Calculated properties

LDA predicts that Ga2SeTe2 [Imm2] has an electron effective mass of 0.26 electron masses.

PBEsol gives Tl2PdClBr3 [Amm2] an electron effective mass of 0.65 electron masses.